First-principles data

Formula  Method  Remark  Total energy with respect to the R3m structure [meV per atom]
rock-salt silicon carbide  PBE  doubtful: it includes the strain energy of another functional's geometry  770.3